Simulation summary

crystal	space group	case	functional	surface energy [J/m2]
ScNb2Al4	I4/mmm	(1 0 1) surface plane	r2SCAN meta-GGA	1.9